Computed values

Formula  Space group  System  Theory  Remark  Result
WSi2  I4/mmm  dissolved Sb, rich limits set by the pure elements or spontaneous vacancies, ignoring other compounds  RPBE on r2SCAN geometries  the same calculation in r2SCAN missed its lab check; may not be converged with the cell's size; this route is in doubt  equilibrium Ea for Si-vacancy-assisted diffusion from the ground-state site, W-rich 1.33 eV; Q (V_Si mechanism, equilibrium, Si-rich, from the most stable site) 1.79 eV
the reaction cyclo[C(CH3)CH2CH2CHCH]* → MeCpH* + H* on Si-terminated HfSi(210) (axes b < c < a)  -  MeCpH: 1-methylcyclopentadiene  harmonic transition-state theory on rev-vdW-DF2  this method missed its lab check on barriers  log₁₀ of the forward rate constant kf (s⁻¹) at 200 °C 8.7; log₁₀ of the forward rate constant kf (s⁻¹) at 300 °C 9.5; log₁₀ of the forward rate constant kf (s⁻¹) at 400 °C 10.1; log10 of the reverse rate constant in s⁻¹ at 300 °C, per site at unit coverages 8.6
acetic acid adsorbed on hydroxylated tetragonal SrTiO3(001), SrO-ended, with 3.3 OH that bridge two Sr and 3.3 lattice OH per nm²  -  coverage 0.83 per nm², intact  r2SCAN+rVV10  the real surface's reconstruction is left out; the surface is metastable, as it has a lower form; at best metastable, as a reacted form is lower in r2SCAN+rVV10; a bond of the surface opens  distortion energy of the surface on adsorption 1.09 eV; E_def(adsorbate) 2.37 eV; interaction energy (E_int) of the distorted fragments, adsorbate and surface -4.85 eV; non-local van der Waals contribution to the adsorption energy -0.36 eV
amorphous In-Ga-Zn oxide (In:Ga:Zn = 3:1:2)  -  O atom (bonded to 2 In, 1 Ga and 1 Zn; 2.57 Å from the defect) at an O vacancy with one H 2.8 Å away (charge -1; as H on metal; the missing O was bonded to 2 In, 1 Ga and 1 Zn; the metals nearest to the vacant site are In at 1.5 Å, In at 2.1 Å, Zn at 2.2 Å, Ga at 2.2 Å and Ga at 3.4 Å)  r2SCAN  not checked against measurements; a learned potential made the glass; metals trap two of the electrons, and in HSE06 such forms are almost never as stable as charge +1; without the cell's charged background, about 0.2 eV higher per unit of positive charge; with the core hole its sign may differ  initial-state O 1s core-level shift (CLS) from the mean O binding energy in the defect-free film 0.39 eV; change in the atom's initial-state O 1s binding energy on introducing the defect 0.06 eV
HfZrO4  Pc  F on O's site next to Ga on Hf's site, polar orthorhombic phase, Hf and Zr in alternate (001) planes, charge +1, spin 1/2, on the O site with 2 Hf and 1 Zr at a mean 2.11 Å, about C1 symmetry, nucleus: Hf with 7 O at 2.01 to 2.40 Å, 2.4 Å from the atom with the most spin  DD-PBE0 on HSE06 geometries  a lower, rearranged state exists  spin-up minus spin-down electron count in the atom's Voronoi cell -0.009 electrons
slab model of the orthorhombic Pbcn ZrO2 (100) surface (free-standing, 6 cation layers)  -  indexed on a 5.0 × 5.6 × 5.2 Å cell, with 1 × (O replaced by NH) on each face per 29 Å² cell  r2SCAN+rVV10  not checked against measurements; the Pbcn crystal isn't quite a minimum; it may have no barrier to the lower form; only metastable  mean bond length of surface nitrogen with 4 cation neighbours 2.17 Å; average Bader charge of surface N_4c -1.71 e; mean bond length of surface oxygen with 2 cation neighbours 2.01 Å; average Bader charge of surface O_2c -1.26 e; mean bond length of surface oxygen with 3 cation neighbours 2.14 Å; average Bader charge of surface O_3c -1.36 e
second transition state in the aqueous cleavage of the Si-Si bond of SiF-Si at a corner of a ten-atom cage cut from silicon and capped with H, as on a (111) face (a cluster model of silicon) by HF with H3O⁺  -  3 further explicit waters, etchant at 1 mol/L, its parts already together, associative path; at this point: Si-Si breaks and H transfer  ωB97M-V/SMD//B3LYP-D4  -  Si-Si Wiberg bond order (bond to the leaving group) 0.09; IAO partial charge of the central Si 1.12 e; IAO partial charge of the leaving silicon atom -0.29 e
excess Mg atom in non-crystalline HfO2  -  Fermi level at mid-gap  DD-PBE0 on r2SCAN geometries  not checked against measurements; a learned potential made the glass  most stable charge state 2 e
V_O with added N near the a-ZrO2/a-SiO2 interface  -  0.3 Å into the amorphous ZrO2 from interface 1  HISS  one site in one model; a metastable level in HSE06; the passivant doesn't stay bonded at the defect; includes a wider rearrangement of the stack; an unsure charge correction; the same calculation in HSE06 missed its lab check  thermodynamic transition level ε(+5/+4) relative to the valence band maximum of amorphous ZrO2 1.89 eV
In-Ga-Zn oxide (amorphous, 1:4:1 metal atomic ratio)  -  O atom (bonded to 2 Ga and 1 Zn; 3.05 Å from the defect) at an O vacancy holding one H (charge -1; as H on metal; the missing O was bonded to 1 In, 2 Ga and 1 Zn; nearest metals Zn at 2.1 Å, In at 2.2 Å, Ga at 2.2 Å, Ga at 2.8 Å and Zn at 3.1 Å)  r2SCAN  such values missed their lab check; a learned potential made the glass; it may ionize in a larger cell; metals trap two of the electrons, and in HSE06 such forms are almost never as stable as charge +1  oxygen-17 quadrupolar coupling C_Q 5.52 MHz; η (EFG) 0.60
TiSi  Pnma  interstitial S, most stable site, S next to 4 Ti and 4 Si, S taken from H2S with release of H2  r2SCAN  not checked against measurements  energy of solution ΔE_sol (ZPE not included) 3.25 eV; heat of solution with zero-point correction 3.18 eV
the reaction CH3OH* → CH3* + OH* on Mo(110) precovered with 2.9 (CH3)3CN per nm²  -  1.75 nm² cell  RPBE//rev-vdW-DF2  a structure isn't fully relaxed; a lower path, on which other bonds change too, may exist; the reactant is unbound in this method, so this means little  forward barrier Ea,fwd, referenced to the adsorbed reactant 1.21 eV
hydroxylated alpha-phase Al2O3 (0001) with 15.3 × 10¹⁴ bridging OH groups per cm²  -  surface O atom (bonded to 2 Al, and to W of the adsorbate; level with the adsorbate-free surface's top heavy atom) beside the adsorbed product of the step O-H* + O-WCl4* → (O)2WCl3* + HCl (earlier: WCl5 binds at O-H and loses Cl as HCl), coverage 0.73 per nm²  r2SCAN on r2SCAN+rVV10 geometries  the product may have lower forms  ground-state QTAIM charge of O -1.34 e; Bader charge on core-ionised O, counting the hole's positive charge -0.84 e
third intermediate in the aqueous cleavage of the Si-O bond of Si(NH2)2(OH)-OSiH3 (a cluster model of silicon oxynitride) by two HF  -  3 further explicit waters, etchant at 1 mol/L, its parts already together, associative path; at this point: adduct  ωB97M-V/SMD//B3LYP-D4  -  Wiberg bond order (WBO) of the silicon–oxygen bond to the leaving group 0.59; IAO partial charge of the central Si 1.84 e; IAO partial charge of the leaving oxygen atom -1.04 e; Wiberg bond index (WBI) for the new Si-F bond 0.48
gaseous IrO2F  -  name: fluorodioxoiridium  binary-encounter-Bethe (BEB) theory on Hartree-Fock orbitals with an ωB97M-V threshold  not checked against measurements; its ionization threshold is unsure  total electron impact ionisation cross-section at 12 eV 0.0520 Å²; total electron impact ionisation cross-section at 15 eV 0.311 Å²; total electron impact ionisation cross-section at 20 eV 1.31 Å²
the reactant complex of the gas-phase insertion Mo((CH3)3CN)2Cl2 + SiF2 → Mo((CH3)3CN)2(SiClF2)Cl  -  singlet  r2SCAN-D4//ωB97X-D3(BJ)  not checked against measurements  enthalpy relative to the separated reactants at 298 K -30.2 kJ mol⁻¹
gaseous NbOF2  -  name: difluorooxoniobium  binary-encounter-Bethe (BEB) theory on G0W0 levels//ωB97X-D3(BJ)  not checked against measurements  total electron impact ionisation cross-section at 70 eV 7.88 Å²; total electron impact ionisation cross-section at 100 eV 8.21 Å²; total electron impact ionisation cross-section at 200 eV 7.26 Å²; total electron impact ionisation cross-section at 500 eV 4.66 Å²; total electron impact ionisation cross-section at 1000 eV 2.93 Å²
the aqueous reaction HOCl + SiH2(OH)(GeH3) → HCl + SiH2(OH)(OGeH3)  -  undissociated molecules at 1 mol/L in pure water, no explicit solvent  ωB97M-V/C-PCM//B3LYP-D4  checked against only a few measurements  reaction free energy at 25 °C -376.6 kJ mol⁻¹
α-cristobalite SiO2(101) with 4.9 single silanols per nm²  -  C atom (in C4H11N2Sb; bonded to 3 H and N; C-N 1.47 Å; one of 2 alike) of the adsorbed product of the step O-Sb(NMe2)2* + H → O-Sb(NMe2)(NMeCH2)* + H2 (earlier: Sb(NMe2)3 binds at O-H and loses NMe2 as HNMe2), coverage 0.61 per nm²  r2SCAN ΔSCF on r2SCAN+rVV10 geometries  its lab check passed, but had no case like this; the product may have lower forms; less sure, as electrons probably drifted into a level that the hole pulls down  C 1s binding energy (referenced to the vacuum level of the adsorbate-free surface, calibrated to one measured line) 291.22 eV
amorphous In-Ga oxide (In:Ga = 1:1)  -  108 O atoms, defect-free, quenched sample 7  HSE06 on r2SCAN geometries  such values missed their lab check; a learned potential made the glass  overall mean magnitude of the ¹⁷O NMR quadrupolar coupling C_Q 4.56 MHz; magnitude of the ¹⁷O quadrupole coupling constant C_Q averaged over the 79 atoms with 3 metal nearest neighbors 5.20 MHz; magnitude of the ¹⁷O quadrupole coupling constant C_Q averaged over the 29 atoms with 4 metal nearest neighbors 2.79 MHz
initially bare W(110), after adding 14.2 F per nm²  -  one impact of a neutral 15 eV Ar atom, incident along the normal, on a line that passes 1.68 Å from F 1.6 Å above the top and 1.37 Å from F 1.3 Å above the top, slab at 0 K, depths below the host's highest atom, negative above it  r2SCAN molecular dynamics  one trajectory, not a mean  kinetic energy of the impinging particle at a simulation time of 1.3 fs 15.01 eV; kinetic energy of the impinging particle at a simulation time of 8.9 fs 14.86 eV; kinetic energy of the impinging particle at a simulation time of 16.6 fs 13.76 eV; kinetic energy of the impinging particle at a simulation time of 26.2 fs 8.69 eV; kinetic energy of the impinging particle at a simulation time of 40.2 fs 2.69 eV; kinetic energy of the impinging particle at a simulation time of 57.2 fs 0.23 eV
aqueous equilibrium [Sc(H2O)7]³⁺ + Br⁻ ⇌ [ScBr(H2O)5]²⁺ + 2 H2O  -  -  ωB97M-V/C-PCM//B3LYP-D4 with no outer waters  the same calculation in ωB97M-V/SMD missed its lab check  log K for binding at 25 °C 6.8
TiB2  No. 191  beryllium impurity atoms dissolved, rich limits set by the pure elements or spontaneous vacancies, ignoring other compounds  PBEsol on r2SCAN geometries  not checked against measurements; may not be converged with the cell's size; this route is in doubt  Ti-rich equilibrium activation enthalpy of interstitial diffusion, with its most stable site as the zero of energy 6.74 eV; B-rich equilibrium activation enthalpy of interstitial diffusion, with its most stable site as the zero of energy 5.42 eV
excess Pt atom in non-crystalline Si3N4  -  Fermi level at mid-gap  DD-PBE0 on r2SCAN geometries  not checked against measurements; a learned potential made the glass; the guest binds to a flaw of the glass in some cells  most stable charge state 0.00 e